Simulation summary

crystal & case & method & remark & result \\
\hline
H diffusion along the coherent interface of Rh(111) with Ru(0001) & matched at 1:1 surface cells, rotated by 0°, Ru strained by -0.6% and -0.6% & PBEsol & the same calculation in r2SCAN missed its lab check; an idealized interface & segregation energy relative to the most stable site in bulk Rh (negative = favourable) -0.04 eV \\
C at the Σ9 (114)[1$\bar{1}$0] symmetric tilt grain boundary in fcc Rh & 0.82 solute atoms per nm² & RPBE & the same calculation in r2SCAN missed its lab check & min. E$_{seg}$, E(most stable segregation site) − E(most stable site in bulk Rh) -0.45 eV \\